With GGA-PBEsol, we obtain for MgZnHf2N4 (space group C2) (remark: doubtful: it relaxed to a cell whose proportions differ from the given one's by over 8%) an optical absorption threshold at 10 per micron of 3.429 eV, a 589 nm reflectivity of 22.04 %, a 589 nm refractive index of 2.770, an imaginary refractive index (589 nm) of 0.000, a 193 nm refractive index of 2.092 and an imaginary refractive index (193 nm) of 2.341. Calculations on the (11-20) surface of Li2ZrF6 (space group P-31m) (10.0 Å film) with HSE06 hybrid DFT yield a calculated energy gap of 8.08 eV. With GGA-PBEsol, we obtain for the orthorhombic Ag3AsSe4 (100) surface (space group Pmn2_1, #31) (t_film = 8.0 Å) an E_vac − E_CBM of 4.03 eV. With HSE06 hybrid DFT, we obtain for the In_Y defect in double perovskite Ba2YSbO6 (site fraction 1/4) an energy of substitution of 5.66 eV.